{"compound": "rhombohedral AlCr2NbSe6", "space_group": "#146", "method": "DFT-HSE06", "calculated bandgap energy [eV]": 0.00}
{"compound": "InAlPSb", "space_group": "Pmm2", "method": "GW (G0W0@PBE)", "calculated bandgap energy [eV]": 0.52}
{"compound": "hexagonal P8Pb3Sn3", "space_group": "#174", "system": "at 1 GPa", "method": "rSCAN", "calculated bandgap energy [eV]": 0.00}
{"compound": "trigonal Ga4SSe7Tl4", "space_group": "#156", "method": "r²SCAN+D3(BJ)", "calculated bandgap energy [eV]": 0.38}